Simulation summary

[HISS] S vacancy with added 2 F near the interface of amorphous SiO2 on monolayer MoS2, 1.5 Å into the monolayer MoS2 from interface 1 (remark: one site in one model; not checked against measurements): binding energy of 2 F relative to free atoms (positive = bound), in charge state +1 before and after = 6.57 eV, binding energy (positive if bound) relative to 2 free F atoms (Fermi level at the VBM of monolayer MoS2) = 6.83 eV
[HISS] an O vacancy with added 2 F near the interface of amorphous HfO2 on amorphous In3GaZn2O8, 2.9 Å into the amorphous In3GaZn2O8 from interface 1 (remark: one site in one model; not checked against measurements): binding energy of 2 F relative to free atoms (positive = bound), in charge state 0 before and after = 9.93 eV, energy released on binding 2 free F atoms, for E_F = E_CBM of amorphous In3GaZn2O8 = 9.93 eV
[HSE06] O vacancy with 2 added F atoms near the amorphous Al2O3/amorphous InGaZn4O7 interface, 0.4 Å into the amorphous Al2O3 from interface 2 (remark: one site in one model; not checked against measurements): binding energy of 2 F relative to free atoms (positive = bound), in charge state 0 before and after = 10.46 eV
[r2SCAN] O vacancy plus 2 F near the a-SiO2/a-InGaZnO4 heterointerface, model 2, 1.2 Å into the amorphous InGaZnO4 from interface 1 (remark: one site in one model; the defect moves or rebonds away from this site; a nearby site is lower; a lower structure may be missing; not checked against measurements): total binding energy with respect to 2 isolated F atoms (positive = stable), Fermi level at the a-InGaZnO4 valence band edge = 6.73 eV, E_B (positive = exothermic binding) from 2 atomic F, midgap E_F in a-InGaZnO4 = 8.24 eV, energy released on binding 2 free F atoms, for E_F = E_CBM of amorphous InGaZnO4 = 9.75 eV
[HISS] O vacancy with 2 added F atoms near the amorphous Al2O3/amorphous InGaZnO4 interface, 1.4 Å into the amorphous Al2O3 from interface 2 (remark: one site in one model; not checked against measurements): binding energy of 2 F relative to free atoms (positive = bound), in charge state 0 before and after = 11.79 eV
[r2SCAN] O vacancy with 2 added F atoms near the amorphous HfO2/amorphous InGaZnO4 interface, 2.4 Å into the amorphous InGaZnO4 from interface 1 (remark: one site in one model; includes a wider rearrangement of the stack; not checked against measurements): binding energy of 2 F relative to free atoms (positive = bound), in charge state 0 before and after = 9.61 eV
[HSE06] regular C-C bond with added 2 F near the interface of SiO2 on the polar faces of 4H-SiC (model 4), 1.1 Å into the 4H-SiC from interface 1, the Si face, (0001), of 4H-SiC against SiO2 (remark: one site in one model; the defect moves or rebonds away from this site; the passivant doesn't stay bonded at the defect; not checked against measurements): binding energy of 2 F relative to free atoms (positive = bound), in charge state +1 before and after = 5.75 eV
[HSE06] O vacancy with 2 added F atoms near the amorphous HfO2/amorphous SiO2 interface, 0.3 Å into the amorphous HfO2 from interface 1 (remark: one site in one model; not checked against measurements): binding energy of 2 F relative to free atoms (positive = bound), in charge state 0 before and after = 10.64 eV, energy released on binding 2 free F atoms, for E_F = E_CBM of amorphous HfO2 = 10.64 eV
[r2SCAN] an O vacancy with added 2 F near the interface of amorphous Al2O3 on bixbyite In2O3(001), 1.2 Å into the amorphous Al2O3 from interface 1 (remark: one site in one model; a lower structure may be missing; not checked against measurements): binding energy (positive if bound) relative to 2 free F atoms (Fermi level at the VBM of bixbyite In2O3) = 5.96 eV, binding energy (positive if bound) relative to 2 free F atoms (Fermi level at mid-gap of bixbyite In2O3) = 7.63 eV, binding energy (positive if bound) relative to 2 free F atoms (Fermi level at the CBM of bixbyite In2O3) = 9.29 eV
[HISS] an O vacancy with added 2 F near the interface of amorphous HfO2 on amorphous In2O3, 1.3 Å into the amorphous In2O3 from interface 1 (remark: one site in one model; a nearby site is lower; a lower state of another sort isn't counted; a lower structure may be missing; not checked against measurements): total binding energy with respect to 2 isolated F atoms (positive = stable), Fermi level at the a-In2O3 valence band edge = 2.87 eV, E_B (positive = exothermic binding) from 2 atomic F, midgap E_F in a-In2O3 = 5.83 eV, energy released on binding 2 free F atoms, for E_F = E_CBM of amorphous In2O3 = 8.79 eV
[r2SCAN] O vacancy with added 2 F near the interface of orthorhombic Hf0.5Zr0.5O2(100) on amorphous SiO2, 0.3 Å into the orthorhombic Hf0.5Zr0.5O2 from interface 1 (remark: one site in one model; the defect moves or rebonds away from this site; not checked against measurements): binding energy of 2 F relative to free atoms (positive = bound), in charge state +2 before and after = 5.51 eV, binding energy (positive if bound) relative to 2 free F atoms (Fermi level at the VBM of orthorhombic Hf0.5Zr0.5O2) = 5.51 eV
[HSE06] O vacancy with 2 added F atoms near the amorphous HfO2/amorphous InGa3Zn2O8 interface, 1.0 Å into the amorphous HfO2 from interface 1 (remark: one site in one model; includes a wider rearrangement of the stack; a lower structure may be missing; not checked against measurements): binding energy of 2 F relative to free atoms (positive = bound), in charge state +2 before and after = 5.84 eV, total binding energy with respect to 2 isolated F atoms (positive = stable), Fermi level at the a-InGa3Zn2O8 valence band edge = 5.84 eV, E_B (positive = exothermic binding) from 2 atomic F, midgap E_F in a-InGa3Zn2O8 = 6.63 eV, energy released on binding 2 free F atoms, for E_F = E_CBM of amorphous InGa3Zn2O8 = 9.49 eV